DFT results

Formula; Symmetry; System; Theory; Result
Y6NiSn2; P-62m; neutral Ni-on-Sn antisite, 27-atom cell; PBEsol; "density of states within about 0.4 eV of the Fermi energy 1.222 states/eV per atom; spin polarization around the Fermi energy 1.48 %; maximum site-projected spin moment 0.085 Bohr magnetons"
intermetallic HfWCr4; F-43m; point defect Cu_Cr, 1 in every 16 substituted; HSE06; density of states within about 0.4 eV of the Fermi energy 0.517 states/eV per atom